{"formula": "Zn2SCl2", "sg": "P-3m1", "xc": "HSE06+D3", "volume [Å³ per atom]": 19.4}